First-principles data

optB88-vdW gives the (010) surface of PtNiCu2 in C2/m (7.9 Å film) (remark: doubtful: it includes the strain energy of another functional's geometry) a γ_surf of 2.31 J/m². PBEsol predicts that a TaSi3C4(11-20) slab in P3m1, #156 (6.3 Å slab) has a γ_surf of 2.37 J/m². r2SCAN gives a Ta2NbC3(10-10) slab in P-3m1, #164 (13.7 Å slab) a γ_surf of 3.39 J/m². PET-OMat-S (machine-learned potential) predicts that a Cs2PdPt2Se4(110) slab in Fmmm, #69 (11.4 Å slab) has a γ_surf of 0.62 J/m². MACE-MPA-0+D3(BJ) (machine-learned potential) gives a CuInSSe(010) slab in Cc, #9 (4.1 Å slab) a γ_surf of 0.54 J/m². LDA (VWN) gives an ordered Zr0.5Ti0.5N(110) slab in P4/mmm, #123 (11.0 Å slab) (remark: doubtful: it includes the strain energy of another functional's geometry) a γ_surf of 1.65 J/m². PBE gives an InGaO3(0001) slab in R-3, #148 (9.5 Å slab) a γ_surf of 0.99 J/m². As measured, Si3N4 (phase not stated) has a mean surface energy of 1.8 J/m² (clean powder surface). LDA gives a beta-Si3N4(0001) slab (4.4 Å slab) (remark: doubtful: it includes the strain energy of another functional's geometry) a γ_surf of 3.26 J/m². PBEsol gives a LaY(11-20) slab in P-6m2, #187 (7.2 Å slab) a γ_surf of 0.95 J/m². r2SCAN gives a Cr2SbTe(11-20) slab in P-6m2, #187 (8.0 Å slab) (remark: doubtful: it includes the strain energy of another functional's geometry) a γ_surf of 0.74 J/m². Experimentally, SiO2 (amorphous) has a mean surface energy of 0.27 J/m² (surface enthalpy). PBE predicts that the (001) facet of low cristobalite (SiO2) (10.7 Å slab) has a γ_surf of 1.89 J/m². PET-OMat-S (machine-learned potential) gives a NaSnP(11-20) slab in P63mc, #186 (3.9 Å slab) a γ_surf of 0.43 J/m². PBEsol predicts that a Cs2SnBrCl5(100) slab in I4mm, #107 (3.7 Å slab) has a γ_surf of 0.11 J/m². PBEsol gives a Zr3Cd(111) slab in Pm-3m, #221 (7.6 Å slab) a γ_surf of 1.77 J/m². PET-MAD-S 1.6 (machine-learned potential) predicts that the (100) surface of ZrCuSiP in P4/nmm (7.1 Å film) has a γ_surf of 1.93 J/m². PBE gives the (010) surface of In2GaAlSb4 in Cm (6.8 Å film) a γ_surf of 0.43 J/m². r2SCAN gives a zinc-blende CuCl(110) slab (9.4 Å slab) a γ_surf of 0.07 J/m². PBE predicts that a WC-type MoP(11-20) slab (8.1 Å slab) has a γ_surf of 2.40 J/m². PBEsol predicts that the (101) surface of tetragonal TlInSe2 in I4/mcm (5.2 Å film) has a γ_surf of 0.24 J/m². PBEsol gives the (100) facet of umangite (Cu3Se2) (9.4 Å slab) a γ_surf of 1.15 J/m². WC predicts that a HfZr2N3(10-10) slab in P-3m1, #164 (5.5 Å slab) (remark: doubtful: it includes the strain energy of another functional's geometry) has a γ_surf of 2.95 J/m². PBEsol gives a MnP-type PdGe(001) slab in Pnma, #62 (12.4 Å slab) a γ_surf of 1.44 J/m². RPBE gives a WSnO4(100) slab in Cmmm, #65 (3.4 Å slab) (remark: doubtful: it includes the strain energy of another functional's geometry) a γ_surf of 1.46 J/m². LDA gives a MgPb(001) slab in Pmma, #51 (5.3 Å slab) (remark: doubtful: it includes the strain energy of another functional's geometry) a γ_surf of 0.58 J/m². MACE-MPA-0 (machine-learned potential) predicts that a Ni3Al4(001) slab in C2/m, #12 (18.6 Å slab) has a γ_surf of 1.88 J/m². PBE predicts that an epsilon-Ti2N(001) slab (6.1 Å slab) has a γ_surf of 2.63 J/m². PBE gives a rutile IrO2(110) slab (9.6 Å slab) a γ_surf of 1.46 J/m². PBEsol gives a ScNbSi2(100) slab in Pmn21, #31 (7.3 Å slab) a γ_surf of 2.02 J/m². PW91 predicts that an ordered Cd0.5Zn0.5Se(11-20) slab in P3m1, #156 (8.3 Å slab) (remark: doubtful: it includes the strain energy of another functional's geometry) has a γ_surf of 0.20 J/m². MACE-MPA-0 (machine-learned potential) predicts that an ordered In0.5Ga0.5Sb0.5As0.5(11-20) slab in R3m, #160 (6.6 Å slab) has a γ_surf of 0.35 J/m². optB88-vdW predicts that a Ru2PtNi(110) slab in Pmmm, #47 (6.5 Å slab) has a γ_surf of 2.25 J/m². Stillinger-Weber (force field) predicts that a wurtzite HgSe(10-10) slab (15.1 Å slab) has a γ_surf of 0.46 J/m².